We ran RPBE//rev-vdW-DF2 on loss of one F atom from adsorbed SiFCH3 to the surface, forming SiCH3* and F*, on Si-terminated TiSi2 (C54) (111) (remark: not checked against measurements) and found that its reaction energy (each species adsorbed separately) is 0.23 eV. We ran r2SCAN+rVV10//rev-vdW-DF2 on CH3CC_ads → CH2CC_ads + H_ads on aluminum-terminated Al3Ta(110) (remark: not checked against measurements) and found that its reaction energy (each species adsorbed separately) is 0.60 eV. We ran RPBE//r2SCAN+rVV10 on the reaction N-SiH2I* + H → N-SiH2* + HI (ligand's removal by a hydrogen atom; following N-H* + SiH2I2 → N-SiH2I* + HI; the grafted Si is bonded to one NH of the surface) on β-Si3N4(0001) terminated with 6.0 NH2 and 6.0 NH groups per nm² (cell area 1.50 nm²) (remark: not checked against measurements) and found that its reaction energy (from the separated reactants to the separated products) is -0.08 eV, its reaction energy (from the separated reactants to the adsorbed products, before desorption) is 0.00 eV and its desorption energy of the gaseous product is -0.08 eV. When loss of one F atom from adsorbed SiFCH3 to the surface, forming SiCH3* and F*, on Si-terminated TaSi2(10-12) is calculated with r2SCAN+rVV10//rev-vdW-DF2 (remark: not checked against measurements), the reaction energy (each species adsorbed separately) is -0.30 eV. We ran r2SCAN on r2SCAN+rVV10 geometries on the reaction Si-CH3 + NH3 → Si-NH2 + CH4 of one molecule with one Si-CH3 bond in methyl-terminated OSG (SiCOH) with Me/Si ≈ 0.67 (Si27C18O45H54 cell) (one typical bond, r = 1.84 Å, θ(Si–C–X) = 109°/110°/113°, nearest neighbors of attacked Si: 3 O and 1 C, of leaving C: 3 H and 1 Si) (remark: the same calculation in r2SCAN+rVV10 missed its lab check on reaction energies; the glass is a bond-switching model) and found that its reaction energy (from the free gas and the empty glass, with the by-product removed to the gas, negative if favourable) is -0.75 eV. When the etch step (*Si)2(*SiI)SiI → (*Si)2SiI2 + *Si (I moving from its neighbour; once the site has reacted with 1 I2) on bare Si(100), with buckled dimers (p(2×2)) (1.18 nm² cell) is calculated with HSE06-D3(BJ)//r2SCAN+rVV10 (remark: not checked against measurements; other bonds change too), the reaction energy (to the product, at the best site found) is 2.51 eV. We ran r2SCAN+rVV10//rev-vdW-DF2 on COH* → CO* + H* on Mo(321) (remark: not checked against measurements) and found that its reaction energy (each species adsorbed separately) is -1.27 eV. When the reaction MoOCl3* → MoCl3* + O* on Mo/Si-terminated tetragonal MoSi2(110) is calculated with optB88-vdW//rev-vdW-DF2 (remark: this method puts whole depositions too far uphill), the reaction energy (each species adsorbed separately) is 0.29 eV. When the H-elimination step cyclo[CCH(O)CH2CHCHCH]* → cyclo[CCH(O)CHCHCHCH]* + H* on an Ru(10-11) slab is calculated with optB88-vdW//rev-vdW-DF2 (remark: not checked against measurements), the reaction energy (each species adsorbed separately) is -0.40 eV. We ran r2SCAN+rVV10 on the reaction AlMe3 → AlMe2* + Me* (AlMe3 = trimethylaluminium) at a full inhibitor layer of acetic acid (bound by AcOH + OH* → C2H3O2* + H2O; 5.4 per nm²), less one molecule per cell, on amorphous Al2O3 with 7.2 OH/nm² (surface cell area 1.11 nm²) (remark: not checked against measurements; one patch of a glass that a learned potential made; other bonds change too; the reference layer relaxed to a lower form; the slab has a lower form) and found that its reaction energy (from the separated reactants to the adsorbed products) is 0.28 eV. When the etch step (*O)3Si(OH) + HF(g) → (*O)3SiF + H2O(g) (HF replacing OH) on a-SiO2 with a free-OH surface coverage of 1.4 groups/nm² (four-coordinate Si site, Si-O = 1.62/1.64/1.64/1.66 Å in the initial state, 1.62 Å bond dissociates, 1.45 nm² periodic cell) is calculated with HSE06-D3(BJ)//r2SCAN+rVV10 with a ωB97M-V cluster correction (remark: not checked against measurements; one patch of a glass that a learned potential made; one site of one small amorphous model; other bonds change too; the surface is metastable, as it has a lower form), the reaction energy (from the separated reactants to the separated products) is -0.39 eV, the reaction energy (from the separated reactants to the adsorbed products, before desorption) is -0.72 eV and the desorption energy of the gaseous product is 0.33 eV. We ran rev-vdW-DF2 on the reaction NH2* + O* → NH* + OH* on Ni/Si-terminated NiSi(010) (axes b < a < c) (remark: not checked against measurements) and found that its reaction energy (each species adsorbed separately) is 0.20 eV. When the reaction SiI* → I* + Si* on Si-terminated NiSi2(111) is calculated with r2SCAN+rVV10//rev-vdW-DF2 (remark: not checked against measurements), the reaction energy (each species adsorbed separately) is -0.44 eV. When the reaction BHCl2* → BCl2* + H* on W(110) is calculated with rev-vdW-DF2 (remark: not checked against measurements), the reaction energy (each species adsorbed separately) is 0.09 eV. When the reaction C4H4N* + H2O → pyrrole + OH* at a full inhibitor layer of pyrrole (bound by pyrrole + OH* → C4H4N* + H2O; 3.3 per nm²) on amorphous HfO2 with 6.7 OH/nm² (surface cell area 1.19 nm²) is calculated with HSE06-D3(BJ)//r2SCAN+rVV10 (remark: r2SCAN+rVV10 missed its lab check on layers' densities and losses; one patch of a glass that a learned potential made), the reaction energy (from the separated reactants to the adsorbed products) is -1.25 eV, the reaction energy (from the separated reactants to the separated products) is -0.21 eV and the desorption energy of the gaseous product is 1.04 eV. We ran rev-vdW-DF2 on Cl loss from adsorbed SiCl3N(C(CH3)(NCH(CH3)2))(CH(CH3)2) to give SiCl2N(C(CH3)(NCH(CH3)2))(CH(CH3)2)* and Cl* on the Si termination of CoSi2(111) (remark: not checked against measurements; a lower, chelated state may have been missed) and found that its reaction energy (each species adsorbed separately) is -1.59 eV. We ran RPBE//rev-vdW-DF2 on the reaction Rh(EtCp)(cod)* → Rh(cod)* + (EtCp)* on Rh(111) (cod: 1,5-cyclooctadiene) (remark: this method puts whole depositions too far uphill) and found that its reaction energy (each species adsorbed separately) is -1.40 eV. When the reaction SiClI* → SiI* + Cl* on Si-terminated ZrSi2(021) (axes c < a < b) is calculated with rev-vdW-DF2 (remark: not checked against measurements), the reaction energy (each species adsorbed separately) is -0.89 eV. We ran r2SCAN+rVV10//rev-vdW-DF2 on the reaction TiCl4* + Al* → TiCl3* + AlCl* on Al-terminated γ-TiAl(110) (remark: this method puts whole depositions too far uphill; the energy of spin polarization is rev-vdW-DF2's; the slab's lower magnetic state isn't used) and found that its reaction energy (each species adsorbed separately) is -0.44 eV. We ran RPBE//rev-vdW-DF2 on the reaction CH3CHCH2* → CH3CHCH* + H* on N/Ti-terminated TiN(100) (remark: not checked against measurements) and found that its reaction energy (each species adsorbed separately) is 0.97 eV. We ran RPBE//rev-vdW-DF2 on the reaction IrO(cod)* → IrO* + cod* on Ir(111) (cod: 1,5-cyclooctadiene) (remark: this method puts whole depositions too far uphill) and found that its reaction energy (each species adsorbed separately) is 0.54 eV. We ran optB88-vdW//rev-vdW-DF2 on CH3CH(CH)NC(CH3)NCH(CH2)CH3* + O* -> CH3CH(CH)NC(CH3)NCH(CH)CH3* + OH* on Co (0001) (remark: not checked against measurements) and found that its reaction energy (each species adsorbed separately) is 0.12 eV. We ran optB88-vdW//rev-vdW-DF2 on C2H2_ads → CHC_ads + H_ads on silicon-terminated NbSi2(10-12) (remark: not checked against measurements) and found that its reaction energy (each species adsorbed separately) is -0.15 eV. We ran HSE06-D3(BJ)//r2SCAN+rVV10 on the reaction SiH2CH3* → SiH2* + CH3* (decomposition of an adsorbed fragment; the group's CH3 moves to a surface Ge atom that is two bonds from its site, and its Si atom bonds to a surface Ge atom that is two bonds from its site) at the two atoms of one dimer (Ge-SiH2CH3 and Ge-H) on otherwise clean 1 ML Ge/Si(001)-(2×1) (2.36 nm² supercell) (remark: not checked against measurements) and found that its reaction energy (to the product, at the best site found) is -0.14 eV. When the reaction CHCHC(CHC)CHCH* → CHCHC(CHC)CHC* + H* on Ni(111) is calculated with optB88-vdW//rev-vdW-DF2 (remark: not checked against measurements), the reaction energy (each species adsorbed separately) is -0.01 eV. We ran RPBE//rev-vdW-DF2 on SiCl2N(C(CH3)(NCH3))(CH3)* → SiClN(C(CH3)(NCH3))(CH3)* + Cl* on the Si-terminated IrSi(011) surface (b < a < c) (remark: not checked against measurements) and found that its reaction energy (each species adsorbed separately) is -0.94 eV. We ran r2SCAN+rVV10 on the reaction RuO4 → RuO4* (between the inhibitors) at a full inhibitor layer of butanoic acid (bound by nPrCOOH → C4H7O2* + ½ H2; 6.1 per nm²), less one molecule per cell, on bare Cu(111) (1.48 nm² cell) (remark: not checked against measurements; the inhibitors move aside, over an unknown barrier) and found that its reaction energy (from the separated reactants to the adsorbed products) is -3.30 eV. We ran r2SCAN+rVV10 on the reaction O-H* + Ru(EtCp)2 → O-Ru(EtCp)* + EtCpH (Ru(EtCp)2 = bis(ethylcyclopentadienyl)ruthenium) at a full inhibitor layer of (dimethylamino)trimethylsilane (bound by SiMe3(NMe2) + H* → SiC3H9* + C2H7N; 2.5 per nm²) on disordered RuO2 layer on Ru(0001), with 3.8 OH per nm² (a model of ruthenium's native oxide) (1.57 nm² cell) (remark: not checked against measurements; a surface atom is drawn up, over an unknown barrier; one patch of a glass that a learned potential made) and found that its reaction energy (from the separated reactants to the adsorbed products) is 1.89 eV and its reaction energy (from the separated reactants to the separated products) is 2.16 eV.